Simulation summary

* rhombohedral ZnIn4N4S in R3m, +2% (0001) biaxial strain: BEEF-vdW mean atomic volume 17.6 Å3/atom
* MgIn2SnO6 in R3, +1% uniaxial strain along [1-100]: GGA-PBEsol mean atomic volume 12.0 Å3/atom
* AgIn2 in Fm-3m: GGA-PBEsol density of electronic states g(E) within roughly 0.4 eV on either side of the Fermi level 0.373 states/eV per atom, highest phonon frequency at q = 0 for the cell used in the calculation 153.1 cm⁻¹
* tetragonal Ti3Zn2Si in P4/mmm: HSE06 hybrid DFT enthalpy of formation -0.30 eV/atom
* orthorhombic ScVO4 in Cmcm: GGA-PBEsol softest optical mode frequency at q = 0 (negative if unstable) 131.1 cm⁻¹, mean clamped-ion dielectric constant 4.507, direction-averaged lattice contribution to the thermal conductivity at 300 K 8.575 W/m·K, average lattice thermal conductivity of the isotopically pure crystal at 300 K 8.584 W/m·K, long-wavelength index of refraction (isotropic average) 2.123
* Sr6Ca2N4Se in R3m: PET-OMat-S (machine-learned potential) enthalpy of formation -0.78 eV/atom
* hexagonal BaNi3Ag2 in P6/mmm, lattice parameters set to BaPt3Ag2 values: HSE06 hybrid DFT density of electronic states g(E) within roughly 0.2 eV on either side of the Fermi level 0.295 states/eV per atom, spin polarization near EF -30.82 %, maximum atom-resolved spin moment 0.806 μ_B
* VW2CN2 in C2, at 5 GPa: GGA-PBEsol softest optical mode frequency at q = 0 (negative if unstable) 228.2 cm⁻¹
* tetragonal CoPt4Ni in P4/mmm, +2.25% strain applied along the [100] axis: GGA-PBEsol (remark: without LO-TO splitting) highest-frequency Γ mode without LO–TO splitting 248 cm⁻¹
* orthorhombic PbMg3Se2Te2 in Amm2: AK13 mean clamped-ion dielectric constant 5.199, long-wavelength index of refraction (isotropic average) 2.280
* monoclinic GeSSe in P2_1/m: rev-vdW-DF2 incompressibility 37 GPa
* SnZnSe2 in P63mc: r2SCAN+rVV10 softest optical mode frequency at q = 0 (negative if unstable) 16.93 cm⁻¹
* CdZnGe2Bi4 in I-4, -4.5% biaxial strain in the (001) plane, other dimensions held: MACE-MPA-0 (machine-learned potential) (remark: without LO-TO splitting) highest-frequency Γ mode without LO–TO splitting 197 cm⁻¹
* orthorhombic IF3 in Cmc2_1: rVV10 (remark: doubtful: the cell's symmetry or starting geometry may have kept it from a lower structure) largest F–ligand distance in the first coordination shell 2.268 Å
* monoclinic ordered Mg0.5Cd0.5Se in Cm, P = 1 GPa: GGA-PBEsol (remark: without LO-TO splitting) highest-frequency Γ mode without LO–TO splitting 296 cm⁻¹
* Cs2KBr3 in P-3m1: GGA-PBEsol hole effective mass mh* harmonically averaged over directions 1.476 m_0, isotropic shear modulus μ (Hill approximation) 6.23 GPa, Young's modulus E in the Hill approximation 16.15 GPa, elastic tensor component C11 20.53 GPa, elastic tensor component C12 7.57 GPa